Simulation summary

LDA predicts that monoclinic (P21/c) ZrO2 with Si on 6.25% of the cation sites (clamped to the polar phase's (111) plane at +3% biaxial strain, in its own lowest orientation, one quasi-random Zr30Si2O64 cell) (remark: not checked against measurements) has a smallest of the three pseudocubic lattice parameters of 4.947 Å, an intermediate axis length of the pseudocubic unit cell of 5.131 Å and a maximum pseudocubic lattice parameter of 5.261 Å.
LDA predicts that monoclinic HfO<sub>2</sub>, space group P21/c, doped with calcium (3.12% of cation sites) and containing 1.56% compensating oxygen vacancies (polar-phase (001) in-plane lattice, ε<sub>∥</sub> = +3%, this phase in its lowest-energy epitaxial orientation, single quasirandom Hf<sub>31</sub>CaO<sub>63</sub> supercell) (remark: not checked against measurements) has a smallest of the three pseudocubic lattice parameters of 5.043 Å, an intermediate axis length of the pseudocubic unit cell of 5.130 Å and a maximum pseudocubic lattice parameter of 5.341 Å.
r2SCAN+rVV10 gives tetragonal P42/nmc HfO<sub>2</sub> with Ti substituting 6.25% of the cations (polar-phase (001) in-plane lattice, ε<sub>∥</sub> = -2%, this phase in its lowest-energy epitaxial orientation, single quasirandom Hf<sub>30</sub>Ti<sub>2</sub>O<sub>64</sub> supercell) (remark: not checked against measurements; the tetragonal cell is distorted, and is tetragonal only on average) a smallest of the three pseudocubic lattice parameters of 4.899 Å, an intermediate axis length of the pseudocubic unit cell of 5.118 Å and a maximum pseudocubic lattice parameter of 5.240 Å.
r2SCAN predicts that Al/Y co-doped HfO<sub>2</sub> (6.25/6.25 cat.%, antipolar o-phase, Pbca) with 3.12% of its O sites vacant for charge balance (zero external stress, random alloy modelled by one Hf<sub>28</sub>Al<sub>2</sub>Y<sub>2</sub>O<sub>62</sub> SQS) (remark: not checked against measurements) has a smallest of the three pseudocubic lattice parameters of 5.026 Å, an intermediate axis length of the pseudocubic unit cell of 5.064 Å and a maximum pseudocubic lattice parameter of 5.212 Å.